compound, theory, shortest adatom–Ir bond length at the saddle point of the hop with the lowest activation energy [angstrom], hTS of the easiest hop (zero at the clean surface's outermost atom) [angstrom], net atomic charge from Bader analysis at the saddle of the easiest hop [e], absolute Hirshfeld spin moment of the adatom at the saddle point of the easiest hop [μ_B]
single Mo atom adsorbed on Ir(111) at a biaxial strain of −1.5%, r2SCAN+rVV10, 2.28, 1.83, 0.81, 0.00